Computed values

| Formula | Case | Theory | Remark | Result |
|---|---|---|---|---|
| TiN(100) (clean surface) | dicarbonyl(methylcyclopentadienyl)(nitrosyl)molybdenum adsorbed on a full inhibitor layer of bis(dimethylamino)dimethylsilane (bound by SiMe2(NMe2)2 → SiC4H12N* + C2H6N*; 1.1 per nm²), less one molecule per cell,, A = 1.78 nm², P = 10 Pa | transition-state theory on optB88-vdW//r²SCAN+rVV10 | not checked against measurements; its electronic state is in doubt; with estimated vibrations | log10 of the fractional coverage of physisorbed or chemisorbed intact molecules in equilibrium with the gas at 250 °C, not counting reactions 0.0 |
| clean W(110) | HfCl4 adsorbed on a full inhibitor layer of butyltrihydroxysilane (bound by Si(nBu)(OH)3 → SiC4H11O3* + ½ H2; 5.4 per nm²), less one molecule per cell,, A = 1.48 nm², P = 10 Pa | transition-state theory on rev-vdW-DF2//r²SCAN+rVV10 | not checked against measurements; the reference layer relaxed to a lower form; with estimated vibrations | log10 of the fractional coverage of physisorbed or chemisorbed intact molecules in equilibrium with the gas at 250 °C, not counting reactions -10.4 |
| amorphous SiO<sub>2</sub> with 4.1×10¹⁴ OH/cm² | (1-ethyl-1,4-cyclohexadiene)(ethylbenzene)ruthenium adsorbed on a full inhibitor layer of bis(dimethylamino)dimethylsilane (bound by SiMe2(NMe2)2 + H* → SiC4H12N* + C2H7N; 2.1 per nm²), less one molecule per cell,, A = 1.45 nm², P = 10 Pa | transition-state theory on r²SCAN+rVV10 | not checked against measurements; one patch of a glass that a learned potential made; the reference layer relaxed to a lower form; the slab has a lower form; with estimated vibrations | log10 of the fractional coverage of physisorbed or chemisorbed intact molecules in equilibrium with the gas at 250 °C, not counting reactions -6.0 |
| amorphous Al<sub>2</sub>O<sub>3</sub> with 7.2×10¹⁴ OH/cm² | MoF6 adsorbed on a full inhibitor layer of (dimethylamino)trimethylsilane (bound by SiMe3(NMe2) + H* → SiC3H9* + C2H7N; 2.7 per nm²), A = 1.11 nm², P = 10 Pa | transition-state theory on HSE06-D3(BJ)//r²SCAN+rVV10 | not checked against measurements; one patch of a glass that a learned potential made; the slab has a lower form; with estimated vibrations | log10 of the fractional coverage of physisorbed or chemisorbed intact molecules in equilibrium with the gas at 400 °C, not counting reactions -8.5 |
| clean Ru(0001) | tetrakis(dimethylamido)hafnium adsorbed on a full inhibitor layer of trimethylamine (bound by NMe3 → C3H8N* + ½ H2; 3.2 per nm²), less one molecule per cell,, A = 1.57 nm², P = 10 Pa | transition-state theory on r²SCAN+rVV10 | not checked against measurements; with estimated vibrations | log10 of the fractional coverage of physisorbed or chemisorbed intact molecules in equilibrium with the gas at 250 °C, not counting reactions -5.6 |
| amorphous Si<sub>3</sub>N<sub>4</sub> film surface with NH<sub>2</sub> and NH site densities of 4.3 and 4.3 nm⁻², respectively | bis(ethylcyclopentadienyl)ruthenium adsorbed on a full inhibitor layer of CF3COOH (bound by CF3COOH + NH2* → C2O2F3* + NH3; 3.4 per nm²), less one molecule per cell,, A = 1.16 nm², P = 10 Pa | transition-state theory on HSE06-D3(BJ)//r²SCAN+rVV10 | not checked against measurements; one patch of a glass that a learned potential made; the slab has a lower form; with estimated vibrations | log10 of the fractional coverage of physisorbed or chemisorbed intact molecules in equilibrium with the gas at 250 °C, not counting reactions -7.4 |